Calculated properties

amorphous InGaZnO4, In atom (bonded to 5 O at 2.04 to 2.29 Å), defect-free, quenched sample 1 by HSE06 on r²SCAN geometries (remark: such values missed their lab check, which had only other elements; a learned potential made the glass) → ¹¹⁵In nuclear quadrupole coupling constant (C_Q) 287 MHz